Computed values

With DFT-r2SCAN, we obtain for Ru occupying the Al site at the (211) twin boundary in θ-CuAl2 (areal solute density 1.36 atoms/nm²) (remark: not checked against measurements; may include another fault beside the boundary) a minimum E_seg with respect to an equivalent bulk CuAl2 site (negative if bound) of -1.12 eV.